Simulation summary

r²SCAN run on (100) Pd4Cu3Si surface (I4/mmm) finished: r2SCAN energy change on adsorption of CO2 without dissociation = -0.12 eV
r²SCAN run on ErAu2 (I4/mmm), (110) surface finished: r2SCAN energy change on adsorption of CO2 without dissociation = -0.48 eV
r²SCAN run on CaPd2Cu3 (P6/mmm), (11-21) surface finished: r2SCAN energy change on adsorption of CO2 without dissociation = -1.10 eV
r²SCAN run on (101) TaGa surface (P4/mmm) finished: r2SCAN energy change on adsorption of CO2 without dissociation = -0.79 eV